crystal; symmetry; method; theoretical widest gap in the density of states around E_F [eV]; theoretical E_gap (HOMO-LUMO) [eV]
orthorhombic GaAlAsSb; Pmm2, orthorhombic; HSE06@PBE; 0.641; 0.641